Calculated properties

Hf3Ni2Si3 in Cmcm (+1% (001) biaxial strain) was studied in DFT (PBE), where its longest distance from Si to its first shell of neighbours equals 2.952 Å and its strain normal to the (001) plane equals -0.661 %. Co3NiSi8 in Cmmm (-1% (010) biaxial strain) was studied in DFT (PBE), where its longest distance from Si to its first shell of neighbours equals 2.348 Å and its strain normal to the (010) plane equals 1.272 %. Within r2SCAN meta-GGA, ordered Ge0.5Si0.5O2 in Cmmm (ε_[100] = +1%, uniaxial) is found to have a longest distance from Si to its first shell of neighbours of 1.814 Å and a mean transverse strain of -0.126 %. Within r2SCAN meta-GGA, HfTi2SiO8 in Pm (+3% uniaxial strain along [010]) is found to have a longest distance from Si to its first shell of neighbours of 1.937 Å and a mean transverse strain of -0.909 %. Within DFT (PBEsol), NbW3Si8 in Cmmm (ε_[010] = +1%, uniaxial) is found to have a longest distance from Si to its first shell of neighbours of 2.665 Å and a mean transverse strain of -0.200 %. GeSi2 in C2/c (-2.4% (001) biaxial strain) was studied in DFT (PBE), where its longest distance from Si to its first shell of neighbours equals 2.428 Å and its strain normal to the (001) plane equals 0.802 %. ordered Sn0.5Ge0.25Si0.25 in Cm (ε_[100] = -0.8%, uniaxial) was studied in DFT (PBE), where its longest distance from Si to its first shell of neighbours equals 2.663 Å and its mean transverse strain equals 0.170 %. Within DFT (PBE), orthorhombic Sr2Si (+0.75% (010) biaxial strain) is found to have a longest distance from Si to its first shell of neighbours of 3.844 Å and a strain normal to the (010) plane of -0.533 %. Within DFT (PBE), Lu2Ni3Si5 in Ibam (ε_[010] = -1%, uniaxial) is found to have a longest distance from Si to its first shell of neighbours of 2.531 Å and a mean transverse strain of 0.335 %. Within DFT (PBE), FeB-type HfSi is found to have a longest distance from Si to its first shell of neighbours of 2.893 Å. Within DFT (PBE), ordered Zr0.5Ti0.5VCo2Si2 in Pm (-1% (001) biaxial strain) is found to have a longest distance from Si to its first shell of neighbours of 2.686 Å and a strain normal to the (001) plane of 0.811 %. Within DFT (PBE), ordered CoNiGe0.5Si1.5 in Pm (+0.8% (001) biaxial strain) is found to have a longest distance from Si to its first shell of neighbours of 2.712 Å and a strain normal to the (001) plane of -0.749 %. Within DFT (PBEsol), Ge3Si3C in Cm (ε_[001] = -2%, uniaxial) is found to have a longest distance from Si to its first shell of neighbours of 2.407 Å. Within DFT (PBEsol), PbSiGe2 in Pmm2 is found to have a longest distance from Si to its first shell of neighbours of 2.637 Å. Within r2SCAN meta-GGA, IrNi3Si4 in Pm (-1.5% biaxial strain in the (010) plane) is found to have a longest distance from Si to its first shell of neighbours of 2.692 Å and a strain normal to the (010) plane of 1.922 %. GaGeSiO6 in P2 (+1.5% (010) biaxial strain) was studied in DFT-LDA, where its longest distance from Si to its first shell of neighbours equals 1.616 Å and its strain normal to the (010) plane equals -2.186 %. Within DFT (PBE), ordered Co2Hf0.5Zr0.5Si2 in C2/m (ε_[001] = +0.75%, uniaxial) is found to have a longest distance from Si to its first shell of neighbours of 2.342 Å and a mean transverse strain of -0.209 %. MgSiO3 in Pbcn (-1.2% (001) biaxial strain) was studied in DFT-LDA, where its longest distance from Si to its first shell of neighbours equals 1.668 Å and its strain normal to the (001) plane equals 0.780 %. Si3C2 in Cm (ε_[010] = +1.6%, uniaxial) was studied in DFT (PBE), where its longest distance from Si to its first shell of neighbours equals 2.392 Å and its mean transverse strain equals -0.192 %. Within DFT (PBE), SnSiO4 in Pmn21 (-2.4% biaxial strain in the (001) plane) is found to have a longest distance from Si to its first shell of neighbours of 1.888 Å and a strain normal to the (001) plane of 2.672 %. Within DFT (PBEsol), AuSi4 in Ccce is found to have a longest distance from Si to its first shell of neighbours of 2.582 Å. Within r2SCAN meta-GGA, Ti3IrSi4 in Pm (-2.25% uniaxial strain along [100]) is found to have a longest distance from Si to its first shell of neighbours of 2.699 Å and a mean transverse strain of 0.748 %. Within DFT (PBEsol), CoNi3Si8 in Cmmm is found to have a longest distance from Si to its first shell of neighbours of 2.692 Å. Within DFT (PBEsol), SnHfSiO6 in P2 (ε_[010] = -1%, uniaxial) is found to have a longest distance from Si to its first shell of neighbours of 1.625 Å and a mean transverse strain of 0.455 %.